When Ta6Co16Si7 (space group Fm-3m) is calculated with r2SCAN meta-GGA, the bulk modulus K is 244 GPa.
We ran r2SCAN meta-GGA on the hafnium tungsten nitride HfWN2 (space group P4/mmm, tetragonal) (spin-paired calculation) and found that its bulk modulus K is 323 GPa.
We ran r2SCAN meta-GGA on the (301) facet of intermetallic PdAg4Au4 (space group I4/mmm, tetragonal) and found that its workfunction is 4.79 eV.
When the (10-11) facet of LaP3O9·3H2O (space group P-6, hexagonal) is calculated with r2SCAN+rVV10 (remark: perhaps lowered by a distortion), the surface energy is 0.65 J m⁻².